When Al at an interstitial site (Alᵢ) in Mg3 Se1 Te2 (Cc) is calculated with the study of a defect in DD-RSH-CAM (with r2SCAN+rVV10's lattice and size correction), the donor level below the CBM (DD-RSH-CAM) is 0.69 eV, the defect acceptor level above the VBM (DD-RSH-CAM) is 3.34 eV and the deepest defect level from the nearest band edge (DD-RSH-CAM) is 1.54 eV. When Cu on Ge's site in Ag2GeTe2Se (Cmc21) is calculated with the study of a defect in DD-RSH-CAM (in r2SCAN+rVV10's lattice), the donor level below the CBM (DD-RSH-CAM) is 0.82 eV, the defect acceptor level above the VBM (DD-RSH-CAM) is 0.52 eV and the deepest defect level from the nearest band edge (DD-RSH-CAM) is 0.32 eV. When Ni substituting for Mg (NiMg) in Mg3 S1 Se2 (Cc) is calculated with the study of a defect in DD-RSH-CAM (with r2SCAN+rVV10's lattice and size correction), the donor level below the CBM (DD-RSH-CAM) is 4.48 eV, the defect acceptor level above the VBM (DD-RSH-CAM) is 4.60 eV and the deepest defect level from the nearest band edge (DD-RSH-CAM) is 0.33 eV. We ran the study of a defect in DD-RSH-CAM (with r2SCAN's lattice and size correction) on Y on Hf's site in monoclinic HfO2 (P21/c) and found that its donor level below the CBM (DD-RSH-CAM) is 5.39 eV, its defect acceptor level above the VBM (DD-RSH-CAM) is 1.48 eV and its deepest defect level from the nearest band edge (DD-RSH-CAM) is 1.48 eV. When Cu at an interstitial site (Cuᵢ) in O4 Sn3 (P2₁/c) is calculated with the study of a defect in DD-RSH-CAM (with r2SCAN+rVV10's lattice and size correction), the donor level below the CBM (DD-RSH-CAM) is 0.37 eV, the defect acceptor level above the VBM (DD-RSH-CAM) is 2.55 eV and the deepest defect level from the nearest band edge (DD-RSH-CAM) is 0.37 eV. When F at an interstitial site (Fᵢ) in Cd1 Te4 Zn3 (P4̄3m) is calculated with the study of a defect in DD-RSH-CAM (with r2SCAN+rVV10's lattice and size correction), the donor level below the CBM (DD-RSH-CAM) is 2.14 eV, the defect acceptor level above the VBM (DD-RSH-CAM) is 0.35 eV and the deepest defect level from the nearest band edge (DD-RSH-CAM) is 0.35 eV. When Cl at an interstitial site (Clᵢ) in Al2 As1 Sb1 (P4̄m2) is calculated with the study of a defect in DD-RSH-CAM (on r2SCAN+rVV10's structures), the donor level below the CBM (DD-RSH-CAM) is 0.70 eV, the defect acceptor level above the VBM (DD-RSH-CAM) is 0.72 eV and the deepest defect level from the nearest band edge (DD-RSH-CAM) is 0.70 eV. We ran the study of a defect in DD-RSH-CAM (with r2SCAN+rVV10's lattice and size correction) on interstitial P in In3AsP2 (Cc) and found that its donor level below the CBM (DD-RSH-CAM) is 0.05 eV and its deepest defect level from the nearest band edge (DD-RSH-CAM) is 0.05 eV. We ran a hydrogen-like model (on r2SCAN+rVV10's band mass) on I at an interstitial site (Iᵢ) in zinc-blende InP (remark: a hydrogen-like estimate) and found that its donor level below the CBM (DD-RSH-CAM) is 0.01 eV and its deepest defect level from the nearest band edge (DD-RSH-CAM) is 0.01 eV.